| crystal | symmetry | case | theory | result | measured |
|---|---|---|---|---|---|
| TiSi3O8 | P3 | - | PBEsol | density 2.036 g/cm³; mean distance to the nearest neighbour 1.634 Å; lattice constant a 5.243 Å; lattice constant c 8.912 Å; mean distance from the Ti site to its 4 nearest neighbours 1.799 Å | - |
| Dion–Jacobson CsCa2Nb3O10 | P4/mmm | - | PBE | density 4.503 g/cm³; mean distance to the nearest neighbour 2.081 Å; lattice constant a 3.945 Å; lattice constant c 15.44 Å; mean distance from the Cs site to its 8 nearest neighbours 3.255 Å | - |
| ordered PTe0.5Se0.5 | R-3m | - | PBEsol | density 5.500 g/cm³; mean distance to the nearest neighbour 2.703 Å; lattice constant a 3.875 Å; lattice constant c 18.70 Å; mean distance from the P site to its 6 nearest neighbours 2.727 Å | - |
| strontium indium arsenide (Sr2In3As3) | P4mm | - | PBEsol | density 6.048 g/cm³; mean distance to the nearest neighbour 2.987 Å; lattice constant a 4.497 Å; lattice constant c 10.11 Å; mean distance from the Sr site to its 12 nearest neighbours 3.353 Å | - |
| Hf2SeSCl4 | P4/mmm | - | PBE | density 3.975 g/cm³; mean distance to the nearest neighbour 2.498 Å; lattice constant a 5.063 Å; lattice constant c 19.88 Å; mean distance from the Cl site to its 2 nearest neighbours 2.531 Å | - |
| lead mercury sulfide (PbHg3S4) | R3m | - | PBEsol | density 7.069 g/cm³; mean distance to the nearest neighbour 2.576 Å; lattice constant a 4.196 Å; lattice constant c 43.32 Å; mean distance from the Hg site to its 4 nearest neighbours 2.556 Å | - |
| hafnium tungsten oxide (Hf3WO8) | P-4m2 | - | PBEsol | density 11.11 g/cm³; lattice constant a 3.558 Å; lattice constant c 10.00 Å | - |
| hafnium niobium oxide (HfNb3O8) | Immm | - | r2SCAN | density 6.742 g/cm³; mean distance to the nearest neighbour 2.024 Å; lattice constant a 6.056 Å; lattice constant b 6.826 Å; lattice constant c 6.974 Å; mean distance from the Nb site to its 6 nearest neighbours 2.053 Å | - |
| Zn3Sb2 | P42/nmc | - | PBEsol | density 6.064 g/cm³; mean distance to the nearest neighbour 2.623 Å; lattice constant a 8.964 Å; lattice constant c 11.98 Å; mean distance from the Sb site to its first shell of neighbours 2.682 Å | Zn3Sb2 (phase not stated): density = 6.327 g/cm³ (specific gravity) |
| Hf3GeO8 | Cm | - | PBEsol | density 7.836 g/cm³; mean distance to the nearest neighbour 1.971 Å; lattice constant a 10.99 Å; lattice constant b 3.916 Å; lattice constant c 7.759 Å; β of the conventional cell 110.8 ° | - |
| WPBi | Pmn21 | - | PBE | density 10.97 g/cm³; mean distance to the nearest neighbour 2.565 Å; lattice constant a 3.160 Å; lattice constant b 6.542 Å; lattice constant c 6.204 Å; mean distance from the P site to its 3 nearest neighbours 2.399 Å | - |
| barium scandium niobium oxide (Ba2ScNbO6) | P4/mmm | P4/mmm chemical order, 33% hetero-pairs | PBEsol | density 6.102 g/cm³; mean distance to the nearest neighbour 2.164 Å | - |